DFT results

Compound; Case; Functional; Result
transition state of the gas-phase ligand metathesis of SiHCl(CH3)2 with Al(CH3)3 yielding SiH(CH3)3 and Al(CH3)2Cl; on the singlet potential energy surface; ωB97X-D3(BJ); "Al-Cl distance (forming bond) 2.28 Å; Al-Cl Mayer bond order (forming bond) 0.60"
post-reaction complex for the gas-phase ligand metathesis WH3Cl3 + AlH3 → WH4Cl2 + AlH2Cl; spin multiplicity 1; ωB97X-D3(BJ); "Al-Cl distance (bond that the reaction forms) 2.10 Å; Al-Cl Mayer bond order (bond that the reaction forms) 1.20"
pre-reactive complex for gas-phase ligand exchange between MoO(CH3)3Cl and Al(CH3)3 to form MoO(CH3)4 and Al(CH3)2Cl; spin multiplicity 1; ωB97X-D3(BJ); "Al-Cl distance (bond that the reaction forms) 5.48 Å; Al-Cl Mayer bond order (bond that the reaction forms) 0.00"
the product complex of the gas-phase ligand exchange SnH2Cl2 + AlH3 → SnH3Cl + AlH2Cl; singlet; ωB97X-D3(BJ); "Al-Cl distance (bond that the reaction forms) 2.16 Å; Al-Cl Mayer bond order (bond that the reaction forms) 0.96"